Simulation summary

compound; space group; case; theory; n at 405 nm (for ħω < direct Eg); birefringence at 405 nm (if below the direct band gap)
TiO2; Pbcn; gap: HSE06, wavelength: 405, thickness: 500; r2SCAN with independent particles and HSE06's gap, at 405 nm; 2.70; 0.124